First-principles data

missing O atom with H added, near the boundary of amorphous Al$_{2}$O$_{3}$ on amorphous InGa$_{3}$Zn$_{2}$O$_{8}$, depth in a-InGa$_{3}$Zn$_{2}$O$_{8}$ = 1.1 Å, relative to interface 1 | TASK (remark: one site in one model; a metastable level in HSE06; the passivant doesn't stay bonded at the defect; includes a wider rearrangement of the stack; the same calculation in HSE06 missed its lab check) | transition level above valence band of amorphous InGa3Zn2O8 (+2/+1) 1.17 eV